Calculated properties

| Crystal | Space group | System | Method | Remark | Result |
|---|---|---|---|---|---|
| a-InZnO (In:Zn = 2:1) | - | O atom (neighbours Zn at 2.03 Å (which has 4 O), In at 2.17 Å (5 O), In at 2.18 Å (5 O), In at 2.31 Å (5 O)), quenched structure 4, no defects | HSE06 ΔSCF on r2SCAN geometries | not checked against measurements; a learned potential made the glass | O 1s BE shift vs. mean O BE of the defect-free film 0.58 eV |
| Ge(100)-(2×1):H,SH with one of each on every dimer and all SH along the same edge of the row | - | surface S atom (bonded to Ge, and to Mo of the adsorbate; 0.1 Å above the adsorbate-free surface's top heavy atom) beside the adsorbed product of the step S-H* + MoO2Cl2 → S-MoO2Cl* + HCl, θ = 0.78 nm⁻² | PBEsol ΔSCF on r2SCAN+rVV10 geometries | its lab check passed, but had no case like this; the product may have lower forms; less sure, as electrons probably drifted into a level that the hole pulls down | S 2p3/2 core-level binding energy (CLBE, from the surface's pre-adsorption vacuum level, aligned to one measured peak) 167.05 eV |
| near-interfacial V_O center in the Al$_{2}$O$_{3}$ (amorphous)/β-Ga$_{2}$O$_{3}$($\bar{2}$01) stack | - | 3-coordinated site (all Al) in amorphous Al$_{2}$O$_{3}$, 3.7 Å away from interface 1 | HSE | one site in one model; this method missed its lab check | isotropic hyperfine coupling constant A$_{iso}$ of the 27Al nucleus with the most spin density, charge state +1 699.9 MHz |
| polar orthorhombic (Pca21) HfO2 with Lu on 6.25% of the cation sites and compensating vacancies on 1.56% of the O sites | - | (111) film at -2% biaxial strain, one quasi-random Hf30Lu2O63 cell, lowest unconstrained path found for polarization reversal in 32 formula units | r²SCAN | not checked against measurements | polarization switching barrier 37.8 meV per formula unit |
| clean NiSi(010) surface (indexed in Pnma with b as the shortest axis) | - | C atom (bonded to 3 H and N; one of 6 alike) of intact adsorbed ZrCp(NMe2)3, θ = 0.44 nm⁻² | r2SCAN+rVV10 | the thin slab distorts; the surface is metastable, as it has a lower form; partly dissociated, with a bond stretched by over 18% | minimum C–H bond length 1.09 Å; longest C–H bond length 1.10 Å; bond length d(C-N) 1.46 Å; height h above the top non-H atom of the adsorbate-free slab 5.1 Å |
| monolayer h-BN | - | reaction NH3 → NH2* + H* (dissociative adsorption), 1.35 nm² cell | r2SCAN+rVV10 | not checked against measurements | reactant E$_{ad}$ (negative for exothermic adsorption) -0.13 eV; ΔE$_{rxn}$ (separated reactants → product) 1.57 eV |
| amorphous Ta2O5 with 4.7 OH per nm² | - | C atom (in C2H6AlO; bonded to 2 H, C and Al) of the adsorbed product of the step O-AlEt2* + H2O → O-AlEt(OH)* + C2H6 (earlier: AlEt3 monomer binds at O-H and loses Et as C2H6), coverage 0.79 per nm² | r2SCAN+rVV10 | one small patch, and a learned potential made the glass; the surface is metastable, as it has a lower form; the product may have lower forms | bond length d(C-H) 1.10 Å; r(C-C) 1.53 Å; bond length d(C-Al) 1.96 Å; height h above the top non-H atom of the adsorbate-free slab 0.5 Å |
| a single Mn adatom on monolayer WS2 under 3% of biaxial tension | - | - | GGA-PBEsol | the same calculation in r2SCAN+rVV10 missed its lab check on metal adatoms; a closer site of lower spin may have been missed; functionals disagree on its spin | energy change on adsorbing an isolated atom on the surface (negative if bound) -1.080 eV |
| pristine (110) face of NiAl | - | ordered monolayer of the alcohol C12H26O (R-OH → RO* + ½ H2, R = dodecyl) | r2SCAN+rVV10 on rev-vdW-DF2 geometries | this kind of calculation missed its lab check | more stable of the coverages 3.46 and 4.33 by energy per molecule 4.33 molecules/nm² |
| monoclinic HfO$_{2}$ | P2$_{1}$/c | As on the O site, Wyckoff 4e, neighbour shell 3 × Hf + 1 × O, d$_{avg}$ = 2.19 Å | r²SCAN | - | nearest-neighbor As-Hf distance (charge state -3) 2.43 Å; off-center distance of the As dopant, charge state -3 1.28 Å |
| bare GaN(10-10) | - | surface Ga atom (bonded to 3 N, and to Cl of the adsorbate; level with the adsorbate-free surface's top heavy atom) beside intact adsorbed AlMe2Cl, coverage 1.01 per nm² | HSE06 ΔSCF on r2SCAN+rVV10 geometries | its lab check passed, but had no case like this; at best metastable, as a reacted form is lower | Ga 2p3/2 CLS relative to the substrate component 0.89 eV |
| a-InGaZnO (In:Ga:Zn = 3:2:1) | - | O atom (of a hydroxyl; neighbours Ga at 2.05 Å (which has 6 O), In at 2.26 Å (5 O), In at 2.54 Å (5 O); H at 0.984 Å; 0.98 Å from the defect) at interstitial H (charge +1; as a hydroxyl; nearest metals Ga at 2.4 Å, In at 2.6 Å, Zn at 2.6 Å, Ga at 2.8 Å and In at 3.1 Å), smeared by 1 eV, energy axis anchored to the peak position measured for ZnO | r2SCAN with half a core hole | not checked against measurements; a learned potential made the glass | absorption cross-section at the only O K-edge peak 1.53 Mb |
| Si$_{2}$CN$_{4}$ | Aea2 | Cr on the C site | r2SCAN with HSE06 band edges | less sure for a partly filled d or f shell; the host's gap may be too narrow; this method missed its lab check | (2+/+) level relative to the valence band maximum 0.58 eV; (2+/+) level's depth below the conduction band minimum 5.19 eV; (+/0) level relative to the valence band maximum 2.01 eV; (+/0) level's depth below the conduction band minimum 3.76 eV; (0/-) level relative to the valence band maximum 3.67 eV; (0/-) level's depth below the conduction band minimum 2.10 eV |
| OH-terminated amorphous InGaZnO$_{4}$ (6.9 OH nm⁻²) | - | band of the wag of SiH2 bonded to two O (mixed with the antisymmetric Si-O stretch of O bonded to Ga and Si; one mode per cell) at the reacting site after the step O-H* + O-SiH2(NEt2)* → (O)2SiH2* + HNEt2 (earlier: SiH2(NEt2)2 binds at O-H and loses NEt2 as HNEt2), in-plane cell area of 1.2 nm² | r2SCAN+rVV10 | such values missed their lab check in r2SCAN+rVV10; one small patch, and a learned potential made the glass; the product may have lower forms | harmonic frequency 937 cm-1 |
| beta-Si$_{3}$N$_{4}$ | - | B on the Si site paired with C on the Si site, net magnetization 1 μB (q = 0), 0 μB (q = -1), metastable geometry for q = 0 | DD-r2SCAN | the pair isn't bound at some charges | (0/-) level relative to the valence band maximum 1.39 eV; (0/-) level's depth below the conduction band minimum 5.56 eV |
| bare TiC(100) | - | ordered monolayer of the phosphonic acid C8H19O3P (R-PO(OH)2 → RPO3H* + ½ H2, R = octyl), 3.06 molecules per nm², 2 per cell | optB88-vdW on rev-vdW-DF2 geometries | not checked against measurements | energy of reaction per attached molecule starting from the unfunctionalised substrate and the gas (negative if downhill) -2.68 eV |